According to r²SCAN+rVV10, (0001)-oriented wurtzite Al0.67Sc0.33N between shorted (110)-oriented molybdenum electrodes (8 cation planes thick, ordered alloy with zigzag chains of the rarer cation, bcc Mo strained to fit the film, abrupt single-domain model, polarized from bottom to top, with one N vacancy in the layer of cation plane 5 from the bottom, one per 83 Å², neutral cell, planes counted from the interface that the polarization points away from) (remark: not checked against measurements) has a density of states at the Fermi level in cation plane 7 of 0.012 per eV per cation and a density of states at the Fermi level in cation plane 8 of 0.058 per eV per cation.